We ran r2SCAN meta-GGA on interstitial silicon (Si_i) diffusion in ZrB2 (space group P6/mmm, no. 191) and found that its Si magnetic moment in the lowest-energy configuration is 0 μ_B, its relaxation volume in the lowest-energy state is 21.4 Å3, its d_min(Si-B) in the lowest-energy configuration is 2.02 Å and its d_min(Si-Zr) in the lowest-energy configuration is 2.62 Å.